First-principles data

Crystal  Symmetry  Functional  Computed band gap [eV]
ScTiCo4  F-43m  PBEsol+SOC  0.0